Calculated properties

sillimanite-type LiZn(SO4)F(101) slab, top layer O (out of S2O2), then SF (out of SOF) and O, from the bulk band edges by HSE06 hybrid DFT → electron affinity 3.0 eV
PS2 (space group #5) by r²SCAN+rVV10 → exfoliation energy 15.2 meV/Å², exfoliation energy 73 meV/atom, layer ionisation energy 6.02 eV, layer electron affinity 3.53 eV